[GGA-PBEsol] cubic Ba2 O6 Ta1 Zr1 [#225]: Poisson's ratio (Voigt–Reuss–Hill average) = 0.277, longitudinal wave velocity of the polycrystalline aggregate = 6.293 km/s, transverse sound velocity vt of the polycrystalline aggregate = 3.493 km/s, Debye temperature from elastic constants = 480.1 K
[r²SCAN] cubic Cd1 F6 Ni1 Rb2 [#225] (remark: not the ground state): Poisson's ratio (Voigt–Reuss–Hill average) = 0.301, longitudinal wave velocity of the polycrystalline aggregate = 4.958 km/s, transverse sound velocity vt of the polycrystalline aggregate = 2.647 km/s, Debye temperature from elastic constants = 355.7 K
[r²SCAN] cubic Mn1 O6 Sr2 Zr1 [#225] (remark: not the ground state): Poisson's ratio (Voigt–Reuss–Hill average) = 0.248, longitudinal wave velocity of the polycrystalline aggregate = 7.650 km/s, transverse sound velocity vt of the polycrystalline aggregate = 4.425 km/s, Debye temperature from elastic constants = 632.0 K
[LDA] cubic Bi4 U1 Y3 [#221]: Poisson's ratio (Voigt–Reuss–Hill average) = 0.279, longitudinal wave velocity of the polycrystalline aggregate = 3.465 km/s, transverse sound velocity vt of the polycrystalline aggregate = 1.919 km/s, Debye temperature from elastic constants = 206.0 K
[PET-OMAD-S (machine-learned potential)] K2LiRhH6 [Fm-3m]: Poisson's ratio (Voigt–Reuss–Hill average) = 0.172, longitudinal wave velocity of the polycrystalline aggregate = 4.601 km/s, transverse sound velocity vt of the polycrystalline aggregate = 2.897 km/s, Debye temperature from elastic constants = 416.5 K
[GGA-PBEsol] rhombohedral F6 Ra1 Sn1 [#148] (remark: doubtful): Poisson's ratio (Voigt–Reuss–Hill average) = 0.227
[GGA-PBEsol] Ba2SrCa [F-43m]: Poisson's ratio (Voigt–Reuss–Hill average) = 0.250
[vdW-DF-C09] cubic Ca1 Co1 H6 Li1 [#216]: Poisson's ratio (Voigt–Reuss–Hill average) = 0.227, longitudinal wave velocity of the polycrystalline aggregate = 6.438 km/s, transverse sound velocity vt of the polycrystalline aggregate = 3.827 km/s, Debye temperature from elastic constants = 623.1 K
[HSEsol] antiperovskite Ti3TlC: Poisson's ratio (Voigt–Reuss–Hill average) = 0.263, longitudinal wave velocity of the polycrystalline aggregate = 6.148 km/s, transverse sound velocity vt of the polycrystalline aggregate = 3.484 km/s, Debye temperature from elastic constants = 471.0 K
[GGA-PBEsol] hexagonal LaCmCl6 [#174]: Poisson's ratio (Voigt–Reuss–Hill average) = 0.280, longitudinal wave velocity of the polycrystalline aggregate = 3.624 km/s, transverse sound velocity vt of the polycrystalline aggregate = 2.004 km/s, Debye temperature from elastic constants = 227.8 K
[GGA-PBEsol] cubic Ag1 Pd2 Sn1 [#225]: Poisson's ratio (Voigt–Reuss–Hill average) = 0.426
[GGA-PBEsol] tetragonal Ga5 N8 Sc3 [#119]: Poisson's ratio (Voigt–Reuss–Hill average) = 0.336, longitudinal wave velocity of the polycrystalline aggregate = 7.052 km/s, transverse sound velocity vt of the polycrystalline aggregate = 3.503 km/s, Debye temperature from elastic constants = 505.1 K
[HSE] NbW2Mo [Fm-3m]: Poisson's ratio (Voigt–Reuss–Hill average) = 0.310
[GGA-PBEsol] orthorhombic B2 Co1 Fe1 [#38]: Poisson's ratio (Voigt–Reuss–Hill average) = 0.302, longitudinal wave velocity of the polycrystalline aggregate = 8.253 km/s, transverse sound velocity vt of the polycrystalline aggregate = 4.394 km/s, Debye temperature from elastic constants = 742.4 K
[GGA-PBEsol] monoclinic Cr1 Pd3 Pt1 [#8]: Poisson's ratio (Voigt–Reuss–Hill average) = 0.339, longitudinal wave velocity of the polycrystalline aggregate = 4.737 km/s, transverse sound velocity vt of the polycrystalline aggregate = 2.336 km/s, Debye temperature from elastic constants = 321.5 K
[MACE-MPA-0 (machine-learned potential)] HfZrIr4 [F-43m]: Poisson's ratio (Voigt–Reuss–Hill average) = 0.345, longitudinal wave velocity of the polycrystalline aggregate = 4.597 km/s, transverse sound velocity vt of the polycrystalline aggregate = 2.233 km/s, Debye temperature from elastic constants = 291.1 K
[r²SCAN] Cr3Si-type V3Ni: Poisson's ratio (Voigt–Reuss–Hill average) = 0.291, longitudinal wave velocity of the polycrystalline aggregate = 7.092 km/s, transverse sound velocity vt of the polycrystalline aggregate = 3.849 km/s, Debye temperature from elastic constants = 551.7 K
[rev-vdW-DF2] rock-salt YTe [Fm-3m]: Poisson's ratio (Voigt–Reuss–Hill average) = 0.345, longitudinal wave velocity of the polycrystalline aggregate = 3.945 km/s, transverse sound velocity vt of the polycrystalline aggregate = 1.919 km/s, Debye temperature from elastic constants = 208.5 K
[r²SCAN] monoclinic Co3 La2 Pt6 Rh1 [#12] (remark: not the ground state): Poisson's ratio (Voigt–Reuss–Hill average) = 0.350, longitudinal wave velocity of the polycrystalline aggregate = 4.186 km/s, transverse sound velocity vt of the polycrystalline aggregate = 2.011 km/s, Debye temperature from elastic constants = 258.4 K
[vdW-DF2] cubic Ir4 Mg1 Y1 [#216]: Poisson's ratio (Voigt–Reuss–Hill average) = 0.405
[GGA-PBEsol] cubic Ba1 Ni1 Sb1 [#198]: Poisson's ratio (Voigt–Reuss–Hill average) = 0.349, longitudinal wave velocity of the polycrystalline aggregate = 3.573 km/s, transverse sound velocity vt of the polycrystalline aggregate = 1.720 km/s, Debye temperature from elastic constants = 193.2 K
[LDA] RbCaH3 [Pm-3m]: Poisson's ratio (Voigt–Reuss–Hill average) = 0.202, longitudinal wave velocity of the polycrystalline aggregate = 4.816 km/s, transverse sound velocity vt of the polycrystalline aggregate = 2.943 km/s, Debye temperature from elastic constants = 375.9 K
[GGA-PBEsol] orthorhombic Al5 Cr1 V3 [#44]: Poisson's ratio (Voigt–Reuss–Hill average) = 0.365, longitudinal wave velocity of the polycrystalline aggregate = 6.382 km/s, transverse sound velocity vt of the polycrystalline aggregate = 2.941 km/s, Debye temperature from elastic constants = 410.2 K
[PET-OMAD-S (machine-learned potential)] cubic Ni1 O6 Sb1 Sr2 [#225]: Poisson's ratio (Voigt–Reuss–Hill average) = 0.264, longitudinal wave velocity of the polycrystalline aggregate = 6.546 km/s, transverse sound velocity vt of the polycrystalline aggregate = 3.706 km/s, Debye temperature from elastic constants = 536.5 K
[GGA-PBEsol] cubic Cu4 Rh1 Ta1 [#216]: Poisson's ratio (Voigt–Reuss–Hill average) = 0.316
[GGA-PBEsol] cubic Ni1 Pb1 Th1 [#216]: Poisson's ratio (Voigt–Reuss–Hill average) = 0.290, longitudinal wave velocity of the polycrystalline aggregate = 3.825 km/s, transverse sound velocity vt of the polycrystalline aggregate = 2.082 km/s, Debye temperature from elastic constants = 241.1 K
[GGA-PBEsol] triclinic Ag2 Be1 Se1 Si1 Te3 [#1]: Poisson's ratio (Voigt–Reuss–Hill average) = 0.335, longitudinal wave velocity of the polycrystalline aggregate = 3.800 km/s, transverse sound velocity vt of the polycrystalline aggregate = 1.893 km/s, Debye temperature from elastic constants = 214.1 K
[GGA-PBEsol] cubic Au1 Bi1 Sr1 [#216]: Poisson's ratio (Voigt–Reuss–Hill average) = 0.321, longitudinal wave velocity of the polycrystalline aggregate = 2.935 km/s, transverse sound velocity vt of the polycrystalline aggregate = 1.508 km/s, Debye temperature from elastic constants = 163.2 K
[r²SCAN] orthorhombic Au4 Cr3 Pt1 [#65] (remark: not the ground state): Poisson's ratio (Voigt–Reuss–Hill average) = 0.377, longitudinal wave velocity of the polycrystalline aggregate = 3.616 km/s, transverse sound velocity vt of the polycrystalline aggregate = 1.609 km/s, Debye temperature from elastic constants = 211.8 K
[GGA-PBEsol] Hf3Pb [Pm-3m]: Poisson's ratio (Voigt–Reuss–Hill average) = 0.330, longitudinal wave velocity of the polycrystalline aggregate = 3.461 km/s, transverse sound velocity vt of the polycrystalline aggregate = 1.745 km/s, Debye temperature from elastic constants = 209.4 K
[GGA-PBEsol] cubic Ga6 La2 Ni1 [#225]: Poisson's ratio (Voigt–Reuss–Hill average) = 0.284, longitudinal wave velocity of the polycrystalline aggregate = 4.448 km/s, transverse sound velocity vt of the polycrystalline aggregate = 2.441 km/s, Debye temperature from elastic constants = 303.1 K
[r²SCAN] Cr2Pd2Ag3Au [Fmmm]: Poisson's ratio (Voigt–Reuss–Hill average) = 0.337, longitudinal wave velocity of the polycrystalline aggregate = 4.173 km/s, transverse sound velocity vt of the polycrystalline aggregate = 2.072 km/s, Debye temperature from elastic constants = 273.7 K